| crystal | case | method | remark | Arrhenius activation energy of molecular desorption (400 °C) [eV] | log10 of the rate constant of molecular desorption in s⁻¹ (250 °C) | log10 of the rate constant of molecular desorption in s⁻¹ (400 °C) | log10 of the rate constant of molecular desorption in s⁻¹ (550 °C) |
|---|---|---|---|---|---|---|---|
| amorphous SiO2 with 4.1 OH per nm² | MoCl5 adsorbed on a full inhibitor layer of butanoic acid (bound by nPrCOOH + OH* → C4H7O2* + H2O; 3.4 per nm²), 1.45 nm² cell | transition-state theory on HSE06-D3(BJ)//r2SCAN+rVV10 | not checked against measurements; one patch of a glass that a learned potential made; the slab has a lower form; with estimated vibrations | 1.26 | 5.4 | 8.1 | 9.8 |